Simulation summary

r²SCAN run on beta-Cu2P2O7 (C2/m) finished: gap slope with pressure = -38.8 meV/GPa, calculated gap slope with log volume = 3.23 eV, calculated least direct gap slope with log volume = 3.72 eV, log moment slope with log volume = 0.02, hydrostatic bulk modulus = 83.1 GPa
r2SCAN+U run on Fe3PaB4O12 (P1, triclinic) finished: volume = 10 Å³ per atom
r²SCAN run on WSc2CeO8 (Cmmm, orthorhombic) finished: nearest neighbours (W–O) = 1.92 Å, nearest neighbours (Sc–O) = 2.11 Å, nearest neighbours (Ce–O) = 2.12 Å
r2SCAN+U run on AlMnYO5 (Pbam, orthorhombic) finished: electron mass (along c) = 2.4 m_e, electron mass (along b) = 3.5 m_e, electron mass (along a) = 4.0 m_e
HSE run on Lu5Tc2O12 (C2/m) finished: calculated least direct gap = 1.55 eV
r²SCAN run on Ga4Ag3Mg2 (C2/m, monoclinic) finished: mean Bader basin volume (Mg) = 6.1 Å³, mean Bader basin volume (Ag) = 21.3 Å³, mean Bader basin volume (Ga) = 20.2 Å³
HSE run on SnTl2I4 (Cmmm, orthorhombic) finished: calculated band gap = 2.4 eV
r2SCAN + SOC run on AgPdI3O9 (P-1, triclinic) finished: valence spin splitting = 0.00 meV, valence spin splitting coefficient α = 0.00 eV Å, conduction spin splitting = 0.00 meV, conduction spin splitting coefficient α = 0.00 eV Å
r2SCAN + SOC run on ZnRb2Cs2As2 (R-3m, rhombohedral) finished: valence spin splitting = 0.00 meV, valence spin splitting coefficient α = 0.00 eV Å, conduction spin splitting = 0.00 meV, conduction spin splitting coefficient α = 0.00 eV Å
r2SCAN+U run on MgMnO5P (Cc, monoclinic) finished: mean electron effective mass = 2.60 electron masses
r²SCAN run on In3PdBa3 (C2/m, monoclinic) finished: shear modulus = 10.2 GPa, Young's modulus = 27.3 GPa, Poisson ratio = 0.33, density = 5.79 g/cm³, hydrostatic bulk modulus = 26.6 GPa, universal anisotropy index = 1.6
r²SCAN run on Ho2Ru3Ge5 (Ibam), 99Ru Mössbauer spectrum finished: mean isomer shift against Ru metal = -0.44 mm/s
r²SCAN run on ordered FrMg0.5Zn1.5F6 (R-3m, rhombohedral) finished: net magnetic moment = 0.1 μB per atom
r²SCAN run on CuNi3C (Pm-3m, cubic) finished: wavelength (dip in reflectance) = 410 nm, reflectance (dip in reflectance) = 29 %
r²SCAN run on pyrochlore Ru2Tm2O7 finished: volume = 12 Å³ per atom
r2SCAN+rVV10 run on PdCs2I6 (I4/mmm, tetragonal) finished: mean Bader basin volume (Cs) = 39.2 Å³, mean Bader basin volume (Pd) = 18.1 Å³, mean Bader basin volume (I) = 44.2 Å³
r²SCAN run on Zr3Pd4P4 (Pm) finished: states at the Fermi level per eV per atom of its element (Zr 4d) = 0.20, states at the Fermi level per eV per atom of its element (Pd 4d) = 0.072, states at the Fermi level per eV per atom of its element (P 3p) = 0.066
HSE run on Ba3(PO4)2 (R-3m) finished: calculated band gap = 7.0 eV
r²SCAN run on CuPt3Y4 (Pmm2, orthorhombic) finished: states at Fermi level with spin-orbit coupling = 0.61 per eV per atom, cohesive energy with spin-orbit coupling = 5.53 eV/atom
r2SCAN+rVV10 run on Ac3LaCs4Te8 (R-3m, rhombohedral) finished: nearest neighbours (La–Te) = 3.27 Å, nearest neighbours (Ac–Te) = 3.34 Å, nearest neighbours (Cs–Te) = 3.82 Å
r²SCAN run on CuPd4SrSb2 (R-3m, rhombohedral) finished: mean Bader basin volume (Sr) = 19.9 Å³, mean Bader basin volume (Pd) = 20.2 Å³, mean Bader basin volume (Cu) = 11.3 Å³, mean Bader basin volume (Sb) = 23.0 Å³
r2SCAN+rVV10 run on Ba6GeP2 (C2/m, monoclinic) finished: elastic constant (C46) = -1.5 GPa
r2SCAN+rVV10 run on BiSn4Sb5 (I4/mmm, tetragonal) finished: interband ε2 (3 eV) = 4.4, interband ε2 (5 eV) = 1.6
HSE run on Rb3Na3MnBr8 (R-3m) finished: calculated band gap = 4.5 eV